1. CdS2TeZn2 (#44), tellurium-site phosphorus (P_Te), 1 in 5: DFT-r2SCAN substitution energy 0.97 eV
2. O6PbRaTe(11-20) (#149), 11.0 Å film: r2SCAN+rVV10 surface energy 1.03 J/m²
3. BaCa2MgO8SiSn (#143): DFT-PBEsol mean electron mass 0.50 electron masses
4. AlGaS3, neutral sulfur monovacancy (V_S) (next to 3 Al and 1 Ga) in a sheet, 20-atom cell: mTASK (remark: doubtful) ionization potential 6.46 eV
5. GeSe3Sn2(11-20) (#156), 8.2 Å film: WC (remark: doubtful: it includes the strain energy of another functional's geometry) surface energy 0.37 J/m²
6. As5Ga8N3 (#139): DFT-HSE06 density of states within about 0.4 eV of the Fermi level 0.287 states/eV per atom
7. Cd6HgS4Se3 (#160), neutral sulfur interstitial (S_i), 42-atom cell: DFT-r2SCAN calculated widest gap near the Fermi level 0.638 eV, calculated gap between filled and empty levels 0.638 eV
8. C2InSiZr4 (#187): DFT-r2SCAN lattice constant a 3.347 Å, lattice constant c 14.28 Å, density 6.377 g/cm³, mean distance to the nearest neighbour 2.480 Å, shortest distance between two atoms 2.291 Å
9. ScNi (Pm-3m): PBEsol+DMFT largest lasting moment of a d shell in the paramagnet 0.060 μB, largest instantaneous moment of a d shell 1.004 μB, mass enhancement of the quasiparticles 1.159
10. O6ScY3 (#148), scandium-site vanadium (site 1 of 2), 1 in 4: DFT-r2SCAN (remark: doubtful) calculated widest gap near the Fermi level 2.637 eV
11. Al3CuPd2(11-20) (#164), 4.3 Å film: DFT-PBEsol work function 4.77 eV
12. BiNi12Sn3 (#123), nickel-site zinc (Zn_Ni) (site 3 of 5), 4.17% Zn: r2SCAN+rVV10 density of states within about 0.4 eV of the Fermi level 0.616 states/eV per atom